DFT results

the reaction Mo(NH3)F4* → MoF4* + NH3* on Mo/N-terminated β-Mo2N(001)
functional: rev-vdW-DF2
remark: the barrier may be too low, as DFT didn't follow the whole path
d(Mo–N) at the transition state for the bond being cleaved: 2.86 angstrom
imaginary frequency of the transition state (magnitude, rigid slab): 47 cm-1
net adsorbate charge at the transition state from Bader analysis: -1.06 e
ZPE correction to the forward barrier: -0.02 eV

reaction Mo(N(CH3)2)4* → Mo(N(CH3)2)3* + N(CH3)2* on Mo(110) precovered with 9.1 NH per nm², cell cross-section 1.75 nm^2
functional: rev-vdW-DF2
remark: the barrier may be too high, as the path starts above the reactants' lowest state; the layer rearranges into a higher form than its reference, and a lower one may exist
d(Mo–N) at the transition state for the bond being cleaved: 2.28 angstrom
imaginary frequency of the transition state (magnitude, rigid slab): 72 cm-1
net adsorbate charge at the transition state from Bader analysis: -0.80 e
ZPE correction to the forward barrier: -0.01 eV